Simulation summary

DFT-r2SCAN run on orthorhombic ScRh2Sn2 (Pmmn) finished: mean Bader atomic volume of scandium = 10.7 Å³, mean Bader atomic volume of rhodium = 21.2 Å³, mean Bader atomic volume of tin = 21.3 Å³
r2SCAN+rVV10 run on C16H8Fe3N2O9S2 (P-1) finished: mean Bader atomic volume of nitrogen = 13.9 Å³, mean Bader atomic volume of hydrogen = 5.7 Å³, mean Bader atomic volume of iron = 9.2 Å³, mean Bader atomic volume of carbon = 9.8 Å³, mean Bader atomic volume of oxygen = 19.3 Å³, mean Bader atomic volume of sulfur = 25.3 Å³